First-principles data

With PBEsol ΔSCF on r2SCAN+rVV10 geometries, we obtain for an O atom (in C2H5O; bonded to C, and to Hf of the surface) of reacted Si(OEt)4 (split into C6H15O3Si (on Hf and O) and C2H5O (on Hf)) on fluorinated monoclinic HfO2(001), with 7.6 bridging F per nm² (coverage 0.95 per nm²) (remark: not checked against measurements; one of several forms of this termination; the surface is metastable, as it has a lower form; other products may be lower) a core-level O 1s binding-energy shift (relative to O bonded to C and Si in gaseous Si(OEt)4) of -1.11 eV. Calculations on W on C's site in C (Fd-3m) (charge +1, spin 1/2, about D2d symmetry, nucleus: W with 12 C at 1.86 to 2.60 Å, part of the defect and with the most spin) with DFT-HSE06 (remark: transition-metal guests' couplings missed their lab check; much of the isotropic part may be the PAW potential's error; the PAW potential made test molecules' isotropic parts too large; the orbital term is left out, and may be large; the isotropic part lacks core polarization; in a test radical the isotropic part was over 25% off the all-electron value) yield an isotropic ¹⁸³W hyperfine coupling a of -80.6 MHz. Calculations on the band of the Si-O stretch of OH bonded to Si (mixed with the bend of OH bonded to Si; motion of the slab's own bonds; 5 modes per cell) at the reacting site before the step O-H* + Si(nPr)Cl3 → O-Si(nPr)Cl2* + HCl on α-cristobalite SiO2(101) with 4.9 single silanols per nm² (1.6 nm² cell) with DFT-PBEsol (remark: not checked against measurements) yield an infrared intensity (per cell, field normal to the surface) of 300 km/mol. Calculations on the reaction O-H* + Si2Cl6 → O-Si(SiCl3)Cl2* + HCl (first ligand exchange; SiCl3 = trichlorosilyl) on monoclinic ZrO2(-111) hydroxylated to 2.3 terminal OH/nm² and 2.3 bridging OH/nm², with 2.3 H2O/nm² (A_cell = 1.33 nm²) with r2SCAN+rVV10 yield a highest occupied level of the slab (before the step, relative to vacuum) of -6.65 eV and a lowest unoccupied level of the slab (before the step, relative to vacuum) of -2.17 eV. With ωB97M-V/SMD//B3LYP-D4 with no outer waters, we obtain for [Cu(C10H13N2O8)]⁻ dissolved in water (distorted octahedral, doublet, ligand bound by 2 amine N and 4 carboxyl O, protonated at carboxyl O; ligand, in any protonation state: ethylenediaminetetraacetate) an intrinsic atomic orbital charge on Cu of 1.34 e, an intrinsic atomic orbital charge on the ethylenediaminetetraacetate ligand of -2.34 e, an intrinsic atomic orbital charge on the most positive H of 0.436 e and a spin population on Cu of 0.71. With r2SCAN+rVV10, we obtain for a Ni adatom on Pd(111) (remark: this method missed its lab check on metal adatoms; the slab's magnetism may be an artefact) an adsorption energy from the free atom (negative if bound) of -3.790 eV. With DFT-r2SCAN, we obtain for wurtzite ZnO with Na on 16.7% of the cation sites and Y on 16.7% of the cation sites (stress-free, one quasi-random Zn32Na8Y8O48 cell) (remark: not checked against measurements; the cell is held, and may deform if free) a static permittivity perpendicular to c (at fixed strain) of 20.40 and a static permittivity along c (at fixed strain) of 15.89. Calculations on a metal-ferroelectric-metal stack of (111)-oriented Pca2_1 Hf0.5Zr0.5O2 and Pt(111) electrodes at zero bias (6 cation planes thick, ordered alloy, fcc Pt strained to fit the film, abrupt single-domain model, polarization counted from cubic fluorite, with Si in place of all the outermost cations at its top interface) with PBEsol on r2SCAN+rVV10 geometries (remark: not checked against measurements; an electrode reconstructed; rough, as the potential in the film isn't linear) yield a difference between the polarities in the two interfaces' mean electron barrier (polarized up minus down) of -0.91 eV. With G0W0@ωB97X-D3(BJ)//ωB97X-D3(BJ), we obtain for gaseous PH2(NHMe) (name: (methylamino)phosphine) a binding energy of occupied level 1 (counted from the highest, with levels of like energy grouped) of 9.6 eV, a binding energy of occupied level 2 (counted from the highest, with levels of like energy grouped) of 9.8 eV, a binding energy of occupied level 3 (counted from the highest, with levels of like energy grouped) of 13.3 eV, a binding energy of occupied level 4 (counted from the highest, with levels of like energy grouped) of 13.6 eV, a binding energy of occupied level 5 (counted from the highest, with levels of like energy grouped) of 15.1 eV and a binding energy of occupied level 6 (counted from the highest, with levels of like energy grouped) of 15.4 eV. With PBEsol on HSE06 geometries, we obtain for an O vacancy with added N (charge 0; spin moment 1 μB; 5.2 Å into the amorphous Al2O3 from the interface; nearest its centre are N at 0.0 Å, Al at 1.8 Å and Al at 1.9 Å) in a stack of a-Al2O3/a-InGa3Zn2O8 stack (remark: atoms' shifts narrowly missed their lab check; one small model of the interface; includes a wider rearrangement of the stack) an initial-state O 1s binding-energy shift caused by the defect (one atom 3.1 Å from the defect's centre) of -0.15 eV, an initial-state Al 2p binding-energy shift caused by the defect (one atom 3.2 Å from the defect's centre) of 0.18 eV, an initial-state O 1s binding-energy shift caused by the defect (one atom 3.3 Å from the defect's centre) of -0.42 eV and an initial-state O 1s binding-energy shift caused by the defect (one atom 3.6 Å from the defect's centre) of 0.08 eV. Calculations on the reaction Hf(NH3)Cp2Cl2* → Hf(HCl)(NH2)Cp2Cl* on Hf/N-terminated HfN(100) with rev-vdW-DF2 (remark: this method missed its lab check; the barrier may be far too high, as the path may not begin at the reactant's lowest pose; only an estimate, as no saddle converged) yield an activation barrier from the adsorbed reactant of 2.07 eV. Calculations on ruthenium incorporated on the magnesium sublattice (Ru_Mg) in MgAl2O4 spinel (Fd-3m) (using elemental reference phases for the atomic chemical potentials) with r2SCAN with HSE06 band edges (remark: not checked against measurements) yield a formation energy with Fermi level in mid gap of 7.60 eV and a most stable charge with Fermi level in mid gap of 1 e. With rev-vdW-DF2, we obtain for the reaction Rh(acac)(cod)* → Rh(cyclo[CCH2CH2CHCHCH2CH2CH])(acac)* + H* on Rh(211) precovered with 5.6 Al per nm² (1.78 nm² cell, acac: acetylacetonate, cod: 1,5-cyclooctadiene) (remark: this method missed its lab check on clean surfaces' barriers) an energy of the transition state relative to the gas-phase reactant of -2.55 eV. Calculations on the reaction MoF6* → MoF5* + F* on Si-terminated tetragonal MoSi2(112) precovered with 6.5 CH3 per nm² (1.24 nm² cell) with harmonic transition-state theory on rev-vdW-DF2 (remark: this method missed its lab check on clean surfaces' barriers; the layer has a lower arrangement that the search missed; the saddle has no imaginary mode on a rigid slab; the surface itself rearranges; the layer rearranges into a higher form than its reference, and a lower one may exist; may include a further rebuilding of the surface; any barrier to entering the layer is left out; the saddle is mainly another motion than the bond's breaking; may be too fast, as any rise to the separated fragments isn't counted) yield a log10 of the reaction probability per collision from the gas (300 °C, if the layer doesn't block it) of -0.2. With optB88-vdW//rev-vdW-DF2, we obtain for the reaction SiH3CH3* → CH3* + SiH3* on Ni-terminated δ-Ni2Si(100) (axes b < a < c) precovered with 2.9 PF3 per nm² (1.05 nm² cell) (remark: the same calculation in rev-vdW-DF2 missed its lab check on clean surfaces' barriers; the barrier may be too high, as the path starts above the reactants' lowest state; the layer rearranges into a higher form than its reference, and a lower one may exist) an energy of the transition state relative to the gas-phase reactant of -0.33 eV. With rev-vdW-DF2, we obtain for the reaction Si3H8* → SiH3SiH2* + SiH3* on Si-terminated MnP-type RhSi(011) (axes b < a < c) precovered with 12.6 Si per nm² (1.58 nm² cell) (remark: this method missed its lab check on clean surfaces' barriers; the search may have missed a lower arrangement of the layer; it binds differently on the clean surface; the clean surface's value is doubtful) an energy of the transition state less that on the clean surface, both relative to the gas of 0.51 eV. Calculations on O-site N near the a-Al2O3/a-In3GaZn2O8 interface (d = 2.4 Å from interface 1 into a-In3GaZn2O8, first shell 2 Ga / 1 Zn) with DFT-HSE06 (remark: one site in one model; the glass itself may hold the carrier; this method missed its lab check; includes rebonding) yield a vertical level above valence band of amorphous In3GaZn2O8 (charge 0 to -1) of 3.17 eV, a relaxation energy after the vertical transition (charge 0 to -1) of 1.03 eV, a vertical level above valence band of amorphous In3GaZn2O8 (charge -1 to 0) of 0.64 eV, a relaxation energy after the vertical transition (charge -1 to 0) of 1.50 eV and a mass-weighted displacement ΔQ between the charge states (0/-1) of 7.9 amu^½ Å. With HSE06 on r2SCAN geometries, we obtain for an O atom (bonded to 4 In at 2.11 to 2.35 Å) in amorphous In-Ga-Zn-O (In:Ga:Zn = 10:1:1) (sample 7, generated by quenching, no defect introduced) (remark: such values missed their lab check; a learned potential made the glass; the sign means little, as η is near 1) a quadrupole coupling C_Q of ¹⁷O of -2.57 MHz. Calculations on diamond (Fd-3m structure) in which aluminum substitutes for 1.56% of the carbon atoms (2.8×10²¹ impurities per cubic centimeter) (without spin-orbit coupling, periodic arrangement of neutral dopant atoms, undoped bulk r2SCAN cell dimensions) with HSE06 on r2SCAN geometries (remark: not checked against measurements; unreliable, as the coarse k-mesh may polarize the carriers falsely; its carriers are neither clearly free nor bound) yield a magnetic moment per dopant of 0.81 μB, a magnetic moment on Al of 0.08 μB and a magnetic moment on Al's neighbors of 0.26 μB. Calculations on NH2NH adsorbed on the Mo(110) surface precovered with 3.6 × 10^14 PF3/cm² (slab cell with a surface area of 1.12 nm²) with rev-vdW-DF2 yield a net Bader charge on the adsorbate of -0.39 e, a work function change on adsorption of -0.24 eV and a highest harmonic wavenumber of the adsorbate of 3351 cm-1. With HISS, we obtain for a near-interface Si dangling bond with three N back-bonds at Si3N4/GaN(1-100) (5.0 angstroms inside the Si3N4 (amorphous) from interface 2) (remark: one site in one model; the same calculation in HSE06 missed its lab check) an effective correlation energy U (charge 0) of -0.05 eV. With B3LYP-D4/C-PCM, we obtain for TS1 for In-N cleavage of In(NH2)2(NH3)-NHIn(NH2)2(NH3) (InN cluster model) by aqueous F⁻ (3 further explicit waters, etchant at 1 mol/L, a path on which the metal first binds the new group; at this point: In-F forms) a In-N distance (bond to the leaving group) of 2.277 Å, a magnitude of the imaginary frequency of 82 cm-1, a In-F distance (forming bond) of 2.853 Å and an angle between the forming bond and the bond to the leaving group of 93 degrees. Calculations on the carbon-carbon pair (C_Si–C_i) in 4H-SiC (4H polytype, charge +1, spin 1/2, on the quasi-cubic site of Si, about Cs symmetry, nucleus: C with 1 C at 1.47 Å and 3 Si at 1.92 to 2.04 Å, 2.41 Å from the atom with the most spin) with r2SCAN on HSE06 geometries yield a net spin on the atom (in its Voronoi cell) of 0.023 electrons. Calculations on Ni on B's site in BN (F-43m) (charge +1, spin 1, about Cs symmetry, nucleus: Ni with 4 N at 1.77 Å, part of the defect and with the most spin) with DD-PBE0 on HSE06 geometries (remark: not checked against measurements) yield a quadrupole coupling eQVzz/h of ⁶¹Ni of 51.6 MHz.